Simulation summary

| Compound | Symmetry | Theory | Result |
|---|---|---|---|
| Sr-Ag-In-Sn compound Sr2Ag3InSn4 | P-4m2 | DFT (r2SCAN) | absolute value of the nuclear quadrupole coupling constant of indium 106 MHz; highest zero-field quadrupole resonance frequency of the In nuclei 17.7 MHz |
| francium indium antimonide Fr3InSb2 | Ibam | r²SCAN+rVV10 | absolute value of the nuclear quadrupole coupling constant of antimony 333 MHz; highest zero-field quadrupole resonance frequency of the Sb nuclei 98.8 MHz |
| nickel palladium silicide Ni2PdSi4 | R-3m | DFT (r2SCAN) | absolute value of the nuclear quadrupole coupling constant of palladium 191 MHz; highest zero-field quadrupole resonance frequency of the Pd nuclei 57.3 MHz |
| HfCuSiAs | P4/nmm | DFT (r2SCAN) | absolute value of the nuclear quadrupole coupling constant of arsenic 84.2 MHz; highest zero-field quadrupole resonance frequency of the As nuclei 42.1 MHz |
| La2NBr2F | Ibam | DFT (r2SCAN) | absolute value of the nuclear quadrupole coupling constant of nitrogen 0.309 MHz; highest zero-field quadrupole resonance frequency of the N nuclei 0.301 MHz; EFG Vzz (Br) 1.96 ×10²¹ V/m²; asymmetry parameter of the electric field gradient at Br 0.95; absolute value of the nuclear quadrupole coupling constant of bromine 14.6 MHz; highest zero-field quadrupole resonance frequency of the Br nuclei 8.33 MHz |
| Na3ScSb2Se6 | C2/m | r²SCAN+rVV10 | absolute value of the nuclear quadrupole coupling constant of antimony 4.36 MHz; highest zero-field quadrupole resonance frequency of the Sb nuclei 1.22 MHz |
| strontium nickel tantalum oxide Sr4NiTaO8 | Cmmm | r²SCAN+U | absolute value of the nuclear quadrupole coupling constant of tantalum 536 MHz; highest zero-field quadrupole resonance frequency of the Ta nuclei 115 MHz |
| SrLaAuTe2Se | Cmcm | r²SCAN+rVV10 | absolute value of the nuclear quadrupole coupling constant of lanthanum 17.6 MHz; highest zero-field quadrupole resonance frequency of the La nuclei 3.76 MHz; EFG Vzz (Te) 29.2 ×10²¹ V/m²; asymmetry parameter of the electric field gradient at Te 0.07; EFG Vzz (Se) -16.2 ×10²¹ V/m²; asymmetry parameter of the electric field gradient at Se 0.91 |
| rubidium sodium magnesium bromide Rb2NaMgBr5 | Cmc2_1 | r²SCAN+rVV10 | absolute value of the nuclear quadrupole coupling constant of magnesium 4.30 MHz; highest zero-field quadrupole resonance frequency of the Mg nuclei 1.20 MHz |
| Ba-Cu-Al compound BaCuAl | P4/nmm | r²SCAN+rVV10 | absolute value of the nuclear quadrupole coupling constant of copper 9.52 MHz; highest zero-field quadrupole resonance frequency of the Cu nuclei 4.76 MHz; EFG Vzz (Al) -0.69 ×10²¹ V/m²; asymmetry parameter of the electric field gradient at Al 0.00; absolute value of the nuclear quadrupole coupling constant of aluminum 2.46 MHz; highest zero-field quadrupole resonance frequency of the Al nuclei 0.738 MHz |
| KNaCa2Bi2 | P4mm | r²SCAN+rVV10 | absolute value of the nuclear quadrupole coupling constant of sodium 1.18 MHz; highest zero-field quadrupole resonance frequency of the Na nuclei 0.590 MHz; EFG Vzz (Ca) 0.95 ×10²¹ V/m²; asymmetry parameter of the electric field gradient at Ca 0.38; absolute value of the nuclear quadrupole coupling constant of calcium 0.937 MHz; highest zero-field quadrupole resonance frequency of the Ca nuclei 0.198 MHz |
| La-Pd-Zn-Al compound LaPdZnAl2 | Imm2 | DFT (r2SCAN) | absolute value of the nuclear quadrupole coupling constant of palladium 27.3 MHz; highest zero-field quadrupole resonance frequency of the Pd nuclei 8.00 MHz; EFG Vzz (Zn) 1.74 ×10²¹ V/m²; asymmetry parameter of the electric field gradient at Zn 0.71; absolute value of the nuclear quadrupole coupling constant of zinc 5.14 MHz; highest zero-field quadrupole resonance frequency of the Zn nuclei 1.43 MHz |
| La-Co-Cu compound La2Co15Cu2 | R-3m | DFT (r2SCAN) | absolute value of the nuclear quadrupole coupling constant of copper 13.5 MHz; highest zero-field quadrupole resonance frequency of the Cu nuclei 6.77 MHz |
| Nb-Co-Ru compound NbCoRu | C2/m | DFT (r2SCAN) | absolute value of the nuclear quadrupole coupling constant of cobalt 29.2 MHz; highest zero-field quadrupole resonance frequency of the Co nuclei 5.75 MHz |
| Ca-Sc-Zn compound CaSc2Zn9 | R-3m | DFT (r2SCAN) | absolute value of the nuclear quadrupole coupling constant of scandium 4.28 MHz; highest zero-field quadrupole resonance frequency of the Sc nuclei 0.917 MHz |
| Li2CuCdCl6 | C2/c | r²SCAN+U | absolute value of the nuclear quadrupole coupling constant of copper 99.9 MHz; highest zero-field quadrupole resonance frequency of the Cu nuclei 51.9 MHz; EFG Vzz (Cd) -3.98 ×10²¹ V/m²; asymmetry parameter of the electric field gradient at Cd 0.52 |
| Sr-Mg-Cu compound SrMg2Cu | Cmcm | DFT (r2SCAN) | absolute value of the nuclear quadrupole coupling constant of magnesium 4.28 MHz; highest zero-field quadrupole resonance frequency of the Mg nuclei 1.16 MHz; EFG Vzz (Cu) 3.43 ×10²¹ V/m²; asymmetry parameter of the electric field gradient at Cu 0.56; absolute value of the nuclear quadrupole coupling constant of copper 18.2 MHz; highest zero-field quadrupole resonance frequency of the Cu nuclei 9.59 MHz |
| SrCeAsP | R3m | r²SCAN+rVV10 | absolute value of the nuclear quadrupole coupling constant of arsenic 11.3 MHz; highest zero-field quadrupole resonance frequency of the As nuclei 5.63 MHz; EFG Vzz (P) 0.75 ×10²¹ V/m²; asymmetry parameter of the electric field gradient at P 0.00 |
| Ba-Mg-Ag-Ga compound Ba2MgAg6Ga | R-3m | DFT (r2SCAN) | absolute value of the nuclear quadrupole coupling constant of magnesium 10.6 MHz; highest zero-field quadrupole resonance frequency of the Mg nuclei 3.19 MHz; EFG Vzz (Ag) -8.62 ×10²¹ V/m²; asymmetry parameter of the electric field gradient at Ag 0.68; EFG Vzz (Ga) 5.18 ×10²¹ V/m²; asymmetry parameter of the electric field gradient at Ga 0.00 |
| Hf2AlB6 | P6/mmm | DFT (r2SCAN) | absolute value of the nuclear quadrupole coupling constant of aluminum 3.50 MHz; highest zero-field quadrupole resonance frequency of the Al nuclei 1.05 MHz; EFG Vzz (B) -0.49 ×10²¹ V/m²; asymmetry parameter of the electric field gradient at B 0.93; absolute value of the nuclear quadrupole coupling constant of boron 0.477 MHz; highest zero-field quadrupole resonance frequency of the B nuclei 0.270 MHz |
| Dy-Ni-In compound DyNiIn2 | Cmcm | DFT (r2SCAN) | absolute value of the nuclear quadrupole coupling constant of indium 170 MHz; highest zero-field quadrupole resonance frequency of the In nuclei 28.3 MHz |
| holmium nickel borocarbide (HoNi2B2C) | I4/mmm | DFT (r2SCAN) | absolute value of the nuclear quadrupole coupling constant of boron 1.24 MHz; highest zero-field quadrupole resonance frequency of the B nuclei 0.622 MHz; EFG Vzz (C) -1.71 ×10²¹ V/m²; asymmetry parameter of the electric field gradient at C 0.00 |
| Sr-Cu-Au compound SrCu2Au4 | I4/mmm | DFT (r2SCAN) | absolute value of the nuclear quadrupole coupling constant of copper 0.882 MHz; highest zero-field quadrupole resonance frequency of the Cu nuclei 0.441 MHz |
| Ba-Pd-Ga compound Ba2Pd2Ga | Fdd2 | DFT (r2SCAN) | absolute value of the nuclear quadrupole coupling constant of palladium 172 MHz; highest zero-field quadrupole resonance frequency of the Pd nuclei 47.4 MHz; EFG Vzz (Ga) -4.50 ×10²¹ V/m²; asymmetry parameter of the electric field gradient at Ga 0.61; absolute value of the nuclear quadrupole coupling constant of gallium 18.6 MHz; highest zero-field quadrupole resonance frequency of the Ga nuclei 9.87 MHz |